Simulation summary

With HSE06+SOC, we obtain for electrons in Ba2HfTiO6 (P4mm) a thermoelectric power at 900 K and a carrier density of 1e+18 cm⁻³ of -658 uV/K, a thermoelectric power at 900 K and a carrier density of 1e+19 cm⁻³ of -460 uV/K, a thermoelectric power at 900 K and a carrier density of 1e+20 cm⁻³ of -270 uV/K and a thermoelectric power at 900 K and a carrier density of 1e+21 cm⁻³ of -126 uV/K.